{"compound": "In5PSb4", "space_group": "I-4", "method": "DFT (PBEsol)", "shear modulus (Hill average) [GPa]": 22.27, "Young's modulus (Hill average) [GPa]": 57.62, "elastic constant C11 [GPa]": 71.38, "elastic constant C12 [GPa]": 31.29, "elastic constant C13 [GPa]": 36.62, "elastic constant C33 [GPa]": 66.63}